| Crystal | System | Method | Remark | Result |
|---|---|---|---|---|
| a-SiC:H (42 at.% H, Si40C44H60) | reaction Si-C + HBr → Si-Br + H-C of one molecule with one Si-C bond, at one 1.9 Å bond picked for a low transition state, with the attacked Si bonded to 4 C, and the leaving C to 4 Si at angles of 84°, 104° and 136° to the bond, at the transition state | r2SCAN+rVV10 | the glass is a bond-switching model; the highest of 2 saddles | Bader charge of the attacked Si 2.63 e; Bader charge of the leaving C -2.07 e; Bader charge of the molecule's Br -0.64 e; Bader charge of the transferred H -0.01 e |
| glassy Si2N2O | reaction Si-N + CH3OH → Si-OCH3 + H-N of one molecule with one Si-N bond, at one 1.72 Å bond picked for a low transition state, with the attacked Si bonded to 1 O and 3 N, and the leaving N to 3 Si at angles of 87° and 122° to the bond, with the molecule beside it, before it reacts | r2SCAN+rVV10 | a learned potential made the glass | Bader charge of the attacked Si 3.14 e; Bader charge of the leaving N -2.28 e; Bader charge of the molecule's O -1.27 e; Bader charge of the transferred H 0.66 e |
| amorphous hydrogenated silicon-rich nitride (SiN:H) with 13 atomic percent hydrogen (simulation cell Si52N56H16) | reaction Si-H + NH3 → Si-NH2 + H2 of one molecule with one Si-H bond, at one 1.49 Å bond picked as typical, with the attacked Si bonded to 1 H, 2 N and 1 Si, and the leaving H to 1 Si, with the molecule beside it, before it reacts | r2SCAN+rVV10 | the glass is a bond-switching model | Bader charge of the attacked Si 2.52 e; Bader charge of the leaving H -0.67 e; Bader charge of the molecule's N -1.38 e; Bader charge of the transferred H 0.45 e |